compound, space group, system, functional, remark, substitution energy E_sub [eV]
Cr2Se2ClI, "Pmm2, no. 25", "S_I defect, substituted fraction x = 1/4", rSCAN, doubtful: it includes the strain energy of another functional's geometry, 0.76
anti-NiAs-type NbN, -, "Zn_Nb defect, substituted fraction x = 1/18", r2SCAN, -, 3.44
Ta2Si, I4/mcm, "Rh substituting for Si, 1 in 8", PBEsol, -, 0.77
Ga4Pd3PtCa2, "C222, no. 21", "Cd_Ga defect (site 2 of 3), substituted fraction x = 1/12", GAM, doubtful: it includes the strain energy of another functional's geometry, 0.59
Zn3Pt, "Pm-3m, no. 221", "Cu_Pt defect, substituted fraction x = 1/8", PBEsol, doubtful, 1.30
Sc3AsS2, "P-3m1, no. 164", "P_As defect, substituted fraction x = 1/4", LDA, -, -0.40
L21 AlCo2Mn, -, "Mg_Mn defect, substituted fraction x = 1/8", PBEsol, -, 0.77
Zn2AgSc, "F-43m, no. 216", "Pd_Ag defect, substituted fraction x = 1/8", SG4, doubtful: it includes the strain energy of another functional's geometry, -0.93
Ga3RuSc3Ge2, "P31m, no. 157", "Lu_Sc defect, substituted fraction x = 1/9", optB88-vdW, doubtful: it includes the strain energy of another functional's geometry, 0.07
triclinic W2La2O9, -, "Lu_W defect (6-fold site), substituted fraction x = 1/4", LDA, doubtful: it includes the strain energy of another functional's geometry, 4.73
Al3In4As7, "Imm2, no. 44", "Ge_As defect (next to 3 Al and 1 In), substituted fraction x = 1/14", r2SCAN+D3(BJ)+SOC, doubtful: it includes the strain energy of another functional's geometry, 1.84
Co2La3Ge4, "C2/m, no. 12", "Bi_Ge defect (3-fold site), substituted fraction x = 1/12", PET-OMat-S (machine-learned potential), -, 0.84